Computed values

At the rev-vdW-DF2 level, the band of the symmetric Hf-O stretch of O bonded to two Hf (mixed with the skeletal bend at Hf bonded to three Cl and two O; one mode per cell) at the reacting site after the step Hf-O-H* + HfCl4 → Hf-O-HfCl3* + HCl (earlier: HfCl4 binds at O-H and loses Cl as HCl, then H2O replaces the grafted group's Cl with OH, releasing HCl (three times)) on Q³ α-cristobalite SiO2(101) surface (4.9 SiOH nm⁻²) (cell covering 1.6 square nanometres) (remark: such values missed their lab check in r2SCAN+rVV10; the product may have lower forms; less sure, as it couples to atoms that were held) shows a harmonic frequency of 610 cm-1. At the r2SCAN+rVV10 level, a gain peak (mostly the antisymmetric Si-H stretch of SiH3 bonded to Si) in the infrared difference spectrum (after less before, reacting groups only, field normal to the surface, 20 cm-1 line width) of the step Si2H6(g) → Si2H5* + H* (at the two atoms of one dimer (bare Si and bare Ge)) on otherwise H-terminated Si(001)-2×1 (cell covering 2.4 square nanometres) (remark: the product may have lower forms) shows a harmonic frequency of 2211 cm-1.